DFT results

BaSrTi2O6 (BST 50/50) (No. 107) / DFT (PBEsol) / highest Γ-point phonon frequency of the simulation cell: 787.6 cm^-1
In6As2Sb3P (No. 8) / PET-OMat-S (machine-learned potential) / highest Γ-point phonon frequency of the simulation cell: 253.7 cm^-1
rhombohedral K2Sn2O3 (R-3m) / DFT (PBE) / highest Γ-point phonon frequency of the simulation cell: 661.5 cm^-1
Sr3SnHf2O9 (Cmmm) / MACE-MPA-0+D3(BJ) (machine-learned potential) / highest Γ-point phonon frequency of the simulation cell: 808.6 cm^-1
Al4Ga2NP2As3 (No. 8) / PET-MAD-S 1.6 (machine-learned potential) / highest Γ-point phonon frequency of the simulation cell: 601.9 cm^-1 / mixing energy relative to Ga6NP2As3 and Al6NP2As3 in the Cm structure: 7.564 meV per atom
MgO (magnesium monoxide) / rigid-ion Morse (force field) / highest Γ-point phonon frequency of the simulation cell: 648.6 cm^-1
Al2SbP (No. 8) / DFT (PBE) / highest Γ-point phonon frequency of the simulation cell: 410.0 cm^-1 / mixing energy relative to AlP and AlSb in the F-43m structure: 47.05 meV per atom
Sr2BiNbO6 (No. 87) / SevenNet-0+D3(BJ) (machine-learned potential) / highest Γ-point phonon frequency of the simulation cell: 751.5 cm^-1
LaYAl2O6 (R32) / WC / highest Γ-point phonon frequency of the simulation cell: 761.1 cm^-1
zincblende zinc(II) sulfide / DFT (r2SCAN) / highest Γ-point phonon frequency of the simulation cell: 327.0 cm^-1
AlGaP2 (No. 115) / GFN1-xTB (tight binding) / highest Γ-point phonon frequency of the simulation cell: 381.9 cm^-1
Hf2SeS3 (No. 164) / PBE+D3(BJ) / highest Γ-point phonon frequency of the simulation cell: 326.3 cm^-1